Simulation summary

crystal; symmetry; system; method; atomic volume [Å³ per atom]
Ti2Se3; #167; -0.5% biaxial strain in the (0001) plane; DFT-r2SCAN; 21